First-principles data

ordered Hf0.75Ti0.25O2 in I-42m, No. 121, uniaxial strain ε = +1.2% along [110] by DFT (r2SCAN) => hole effective mass (harmonic mean over directions) 1.659 m₀, strain energy per atom -0.278 meV atom⁻¹, uniaxial stress (+ tensile, − compressive) -0.491 GPa